GGA-PBEsol run on Th3C2As in P-3m1, no. 164 finished: formation energy = -0.6 eV per atom
derived from perturbation theory for the dielectric response (r²SCAN) run on AuPO4 in Ibam finished: birefringence within the layers = 0.114
r²SCAN, of the electrons alone, at long wavelengths run on Tl2BeCl4 in Pnma finished: birefringence = 0.032, refractive index = 1.927
r²SCAN run on KYCO3F2 in R3m, no. 160 finished: volume = 15 Å³ per atom